With GW (G₀W₀@PBE), we obtain for S (No. 154) (+1.5% biaxial strain in the (0001) plane) a calculated smallest direct gap of 3.601 eV.